crystal	symmetry	case	measured	method	remark	result
SnO2	I4/m	(100) surface, 10.8 Å film	-	SevenNet-l3i5 (machine-learned potential)	-	surface formation energy 0.74 J/m²
AsIn$_5$P$_4$	R3m, #160	-	-	MACE-MPA-0 (machine-learned potential)	-	bulk elastic modulus 65 GPa
wurtzite LiF	P63mc	Cl substituting for F, 1 in 18	-	DFT (r2SCAN)	-	a 3.119 Å; unit-cell edge length c 4.848 Å; mean dopant-site bond length (CN = 4) 2.246 Å; relative change in mean atomic volume 4.390 %
tungstenite (S$_2$W)	P6$_3$/mmc, #194	Sb-on-S substitution, (0001)-oriented, in-plane biaxial strain of +2.4%, 1 of 16 sites doped	-	r2SCAN+rVV10	doubtful: the moment doesn't fit the electron count, so bands are partly filled on this k-mesh	M$_{tot}$ per cell 0.688 μ_B; maximum local spin moment 0.105 μ_B
TiWC2	R-3m	(11-20) surface, 7.6 Å film	-	r2SCAN+rVV10	doubtful: it includes the strain energy of another functional's geometry	surface formation energy 3.63 J/m²
BaCdFSb	P4/nmm, #129	Te-on-Sb substitution, Te doping level: 25%	-	PBE+D3	-	calculated widest gap in the density of states around E$_F$ 0.350 eV; calculated HOMO-LUMO energy gap ΔE$_{HL}$ 0.000 eV
TiSi	-	(100) film, about 13 Å thick	-	DFT (PBE)	-	density of states N(E) averaged over approximately E$_F$ ± 0.2 eV 0.528 states/eV per atom
AlSb	F-43m	neutral Sb vacancy, 32-atom cell	undoped AlSb (F-43m): band gap = 1.62 eV (300 K)	DFT (PBEsol)	-	calculated widest gap in the density of states around E$_F$ 0.425 eV; calculated HOMO-LUMO energy gap ΔE$_{HL}$ 0.000 eV
BaSrZrTiO6	F-43m	-	-	DFT-LDA	-	electron band mass 0.58 m₀
AsNiRh	P4/nmm, #129	(100) face, 5.3 Å slab	-	DFT (r2SCAN)	-	vacuum work function 4.94 eV
Ga2PAs	P3m1	(11-20) surface, 3.9 Å film	GaP0.5As0.5 (alloy, F-43m): smallest direct gap = 2.04 eV (polycrystal, 1e+17 carriers per cm³, 300 K, electroreflectance)	HSE06@PBE	-	calculated lowest direct bandgap 2.579 eV
matlockite ClFPb	-	(100) face, 10.0 Å slab	-	DFT-LDA	-	average nearest-neighbor distance 2.563 Å; film thickness t from the outermost nuclear positions 7.989 Å; minimum nearest-neighbour distance 2.280 Å